Q: What does DFT-PBEsol give for Mo4RuPt2Ni [Amm2]?
A: The cell volume per atom is 14.3 Å^3/atom.

Task: estimate the r2SCAN+rVV10 result for the (11-20) surface of MgY2GeO6 [R-3] (10.8 Å film).
Answer: theoretical min. direct gap 3.984 eV

Q: What does PET-OMAD-S (machine-learned potential) give for Hf4AuC2P [P-6m2]?
A: The polycrystalline shear modulus in the Voigt-Reuss-Hill approximation is 80.72 GPa, the Hill Young's modulus E_H is 209.1 GPa, the c11 is 268.9 GPa, the c12 is 106.3 GPa, the c13 is 122.0 GPa and the c33 is 298.5 GPa.

Task: estimate the DFT-PBEsol result for trigonal CoCu2Al3 [P3m1] (remark: without LO-TO splitting).
Answer: top zone-centre optical mode 367 1/cm

Task: estimate the DFT-PBEsol result for tetragonal Np2Pt2In(100) surface [P4/mbm] (7.6 Å thick layer).
Answer: theoretical band-gap energy 0.00 eV

Task: estimate the DFT-PBEsol result for a (010) film of Ni3AsS (about 13 Å thick (on the ordered crystal's own axes), with Te for the outermost S).
Answer: D(E) averaged from about 0.2 eV below to about 0.2 eV above E_F 0.685 states/eV per atom

Q: What does DFT-PBEsol give for Be3Zn4Te7 [R3m]?
A: The polycrystalline shear modulus in the Voigt-Reuss-Hill approximation is 28.93 GPa, the Hill Young's modulus E_H is 73.66 GPa, the c11 is 96.03 GPa and the c12 is 33.93 GPa.

Q: What does DFT-PBEsol give for rhombohedral YIn3Ir4O14 [R-3m]?
A: The theoretical band-gap energy is 0.00 eV.

Task: estimate the revTPSS result for tetragonal Sc2VAsO8 [I-4m2].
Answer: cell volume per atom 11.9 Å^3/atom

Task: estimate the DFT-r2SCAN result for an iodine substitutional on tellurium (I_Te) in 1T-PdTe2 (8.33% I-doped).
Answer: cell parameter a 4.069 Å, unit-cell edge length c 5.375 Å, average of the 3 shortest interatomic distances from the doping site 2.861 Å and relative variation of the volume per atom 2.330 %

Task: estimate the r2SCAN-L result for a neutral tantalum-on-vanadium antisite defect (Ta_V) in rhombohedral Ta2V3Mo [R-3m] (24-site supercell).
Answer: D(E) averaged from about 0.4 eV below to about 0.4 eV above E_F 0.705 states/eV per atom

Task: estimate the DFT-HSE06 result for a neutral tellurium vacancy (V_Te) in tetragonal Rb2TeBr4I2 [I4/m] (36-site supercell).
Answer: theoretical largest gap near E_F 1.768 eV and theoretical energy of the lowest unoccupied state relative to the highest occupied state 1.768 eV

Q: What does rSCAN give for RbGa2F7 [Cmmm] (remark: doubtful)?
A: The directional harmonic mean hole mass ⟨1/m_h*⟩⁻¹ is 3.870 mₑ.

Task: estimate the DFT-r2SCAN result for a germanium substitutional on tin (Ge_Sn) in tetragonal Hf4NiSn [P4/mcc] (1 in every 4 substituted).
Answer: substitutional energy -1.03 eV

Q: What does BEEF-vdW give for monoclinic Ti3MoC4(010) surface [C2/m] (7.6 Å thick layer)?
A: The workfunction is 4.16 eV.

Q: What does DFT-HSE06 give for a sulfur substitutional on selenium (S_Se) (next to 3 Mg and 3 Pb) in monoclinic MgPbSe2 [C2/m] (1 in every 16 substituted) (remark: doubtful: it includes the strain energy of another functional's geometry)?
A: The substitutional energy is -0.10 eV.